When a freestanding HfO$_2$ membrane with (001) faces and 2 cation layers, derived from the tetragonal P42/nmc polymorph (top and bottom surfaces each with 2 H$_2$O added per 25 Å², Miller indices of the 3.6 × 3.6 × 5.2 Å cell) is calculated with HSE06 on r2SCAN+rVV10 geometries (remark: not checked against measurements; it may have no barrier to the lower form; sensitive to the arrangement of H; only metastable), the absolute vacuum-level difference between the two surfaces is 0.51 eV.

When the band of the antisymmetric C-H stretch of CH3 bonded to two Al (the higher in wavenumber of 2 such; one mode per cell) at the reacting site after the step O-SiMe3* + Al2Me6 → O-Al2Me5* + SiMe4 (earlier: SiMe3(NMe2) binds at O-H and loses NMe2 as HNMe2) on (101) surface of α-cristobalite SiO$_2$ with 4.9 Q³ silanols/nm² (cell area 1.6 nm²) is calculated with r2SCAN+rVV10 (remark: such values missed their lab check in r2SCAN+rVV10; the product may have lower forms), the harmonic frequency is 3136 cm⁻¹, the ν$_{anh}$ (Morse estimate) is 3010 cm⁻¹ and the harmonic vibrational frequency upon H-to-D isotopic substitution is 2327 cm⁻¹.